formula & space group & functional & result \\
\hline
BaIn$_2$Sb$_2$ (barium indium antimonide) & P6$_3$/mmc, #194 & r2SCAN+rVV10 & nearest neighbours (In–In) 2.79 Å; nearest neighbours (In–Sb) 2.90 Å; nearest neighbours (Ba–Sb) 3.48 Å \\
Zr4Ti2Zn3C3 & C2/c & r²SCAN & nearest neighbours (Ti–C) 2.12 Å; nearest neighbours (Zr–C) 2.30 Å; nearest neighbours (Zn–Zn) 2.57 Å \\
Ru$_2$Sb$_3$As & Pm, #6 & r²SCAN & nearest neighbours (Ru–As) 2.51 Å; nearest neighbours (Ru–Sb) 2.61 Å \\
Tl$_2$AgU$_2$S$_6$ (thallium silver uranium sulfide) & C2/m, #12 & r2SCAN+rVV10 & nearest neighbours (U–S) 2.65 Å; nearest neighbours (Ag–S) 2.69 Å; nearest neighbours (Tl–S) 3.14 Å \\
TaRh2Pt3 & Fddd & r²SCAN & nearest neighbours (Rh–Rh) 2.74 Å; nearest neighbours (Pt–Pt) 2.75 Å; nearest neighbours (Ta–Pt) 2.75 Å \\
Ni$_3$RuAl$_4$ intermetallic & P4/mmm, #123 & r²SCAN & nearest neighbours (Ni–Al) 2.48 Å; nearest neighbours (Ru–Al) 2.53 Å \\
Y$_3$NiGa$_2$Al$_3$ intermetallic & P$\bar{6}$2m, #189 & r²SCAN & nearest neighbours (Ni–Al) 2.65 Å; nearest neighbours (Ga–Al) 2.73 Å; nearest neighbours (Y–Ni) 2.82 Å \\
La4GaBiN & Cmcm & r2SCAN+rVV10 & nearest neighbours (La–N) 2.35 Å; nearest neighbours (La–Ga) 3.06 Å; nearest neighbours (La–Bi) 3.37 Å \\